Simulation summary

Q: What does PBEsol + Kubo-Greenwood give for a random distribution of Mo on the Ta sublattice of NTa₂ in P-3m1 (concentration 18% on the tantalum sublattice, 12.1 per 100 sites overall, frozen ions, orientationally averaged) (remark: not checked against measurements; a cell changed shape, which a film might not allow)?
A: The residual resistivity is 42.6 μΩ cm and the residual resistivity per defect concentration is 3.5 μΩ cm per % of sites.